First-principles data

Formula; System; Method; Remark; Quadrupole coupling C_Q of ⁷¹Ga [MHz]; Field-gradient asymmetry η
low-density amorphous InGaZnO4 (5.24 g/cm³); Ga atom (bonded to 4 O at 1.83 to 1.86 Å), defect-free, quenched sample 8; r2SCAN; "such values missed their lab check; a learned potential made the glass"; -12.5; 0.68